Formula; System; Theory; Remark; ΔE_sol (free gas → dissolved state, negative if exothermic) [eV]; Zero-point energy correction to the solution energy [eV]
ZrSiO4 (amorphous); one N2 molecule, lowest-energy solute site in one amorphous cell, centred 2.44 Å from the nearest atom of the solute-free host, minimum solute–host separation r(N–O) = 2.52 Å; r2SCAN+rVV10; "not checked against measurements; a learned potential made the glass; bonds of the glass change"; 0.22; 0.06